Calculated properties

Task: estimate the r²SCAN+rVV10 result for rhombohedral BaNi₂V₂O₈ (space group No. 148).
Answer: K_0 85 GPa

Task: estimate the PBE result for orthorhombic Tb₂PtAuZn₂ (space group No. 26).
Answer: K_0 93 GPa

Task: estimate the r2SCAN result for hexagonal GdGaAl (space group No. 187).
Answer: K_0 72 GPa

Q: What does r2SCAN give for tetragonal NaBF₄ (space group No. 121)?
A: The K_0 is 30 GPa.

Task: estimate the r2SCAN result for hexagonal TiWFe₂B₂ (space group No. 189).
Answer: K_0 250 GPa

Q: What does r2SCAN give for tetragonal LaGdAu (space group No. 107)?
A: The K_0 is 55 GPa.

Q: What does r²SCAN+U give for inverse weberite MnFeF₅·2H₂O?
A: The K_0 is 57 GPa.

Q: What does r²SCAN+U give for orthorhombic FeGeO₃(OH) (space group No. 31)?
A: The K_0 is 185 GPa.

Q: What does r²SCAN+rVV10 give for monoclinic K₃Mg₂PbBi₃ (space group No. 13)?
A: The K_0 is 22 GPa.

Q: What does r2SCAN give for hexagonal RhIr₂B₃ (space group No. 194)?
A: The K_0 is 317 GPa.

Q: What does r2SCAN give for orthorhombic CrNiB (space group No. 62)?
A: The K_0 is 209 GPa.

Q: What does PBE give for tetragonal TiBeC (space group No. 129)?
A: The K_0 is 221 GPa.

Q: What does r2SCAN give for monoclinic NaC₂N₃ (space group No. 5)?
A: The K_0 is 42 GPa.

Task: estimate the r2SCAN result for cubic BaEuCd₂ (space group No. 225).
Answer: K_0 26 GPa

Task: estimate the PBE result for V5SiB2 (space group I4/mcm).
Answer: K_0 224 GPa

Task: estimate the r2SCAN result for tetragonal Nb₂NiC₂ (space group No. 139).
Answer: K_0 257 GPa